Simulation summary

* Cu3 Gd1 In3 Y2 in #38: r2SCAN average Bader charge of Gd 1.43 e, average Bader charge of Y 1.61 e, average Bader charge of Cu -1.04 e, average Bader charge of In -0.51 e
* Ga2 Sc2 Y1 in #127: r2SCAN bare plasma frequency ωpl 2.76 eV, √⟨v_F²⟩ 3.96 ×10⁵ m/s, resistivity–mean free path product (ρλ) 28.0 ×10⁻¹⁶ Ω m², minimum unscreened plasma frequency 1.86 eV, largest intraband plasma frequency 3.99 eV, resistivity × MFP along the best axis 15.2 ×10⁻¹⁶ Ω m²